First-principles data

CrNbS5 (101) surface (P21/m, monoclinic), terminated by S over S, S and S / r2SCAN+rVV10 / direction-averaged surface stress (tensile positive): 0.6 N/m
NZnZr2 (010) surface (Cmcm, orthorhombic), terminated by Zn over Zr / r2SCAN / direction-averaged surface stress (tensile positive): 0.7 N/m